Simulation summary

Compound; Space group; Functional; Result
UNI; P4/nmm; r²SCAN+rVV10; "volumetric mass density 8.75 g/cm³; energy relative to competing phases -147 meV/atom; cohesive energy 5.72 eV per atom; total density of states (TDOS) at EF 0.48 per eV per atom"
Sc3Ni4Sb3; P3m1; PBE; E_form -0.73 eV per atom